DFT results

With r2SCAN, we obtain for rhombohedral KSn2As3O12 (R-3c, #167) a potassium electric field gradient (Vzz) of -3.48 ×10²¹ V/m², a K quadrupolar asymmetry parameter ηQ of 0.00, a size of the K NMR quadrupolar coupling CQ of 5.08 MHz, a highest zero-field quadrupole resonance frequency of the K nuclei of 2.54 MHz, a tin electric field gradient (Vzz) of -0.79 ×10²¹ V/m² and a Sn quadrupolar asymmetry parameter ηQ of 0.00. Calculations on Zr2Pd3Zn (P4mm) with r2SCAN yield a zinc electric field gradient (Vzz) of -1.36 ×10²¹ V/m², a Zn quadrupolar asymmetry parameter ηQ of 0.00, a size of the Zn NMR quadrupolar coupling CQ of 4.02 MHz and a highest zero-field quadrupole resonance frequency of the Zn nuclei of 1.21 MHz.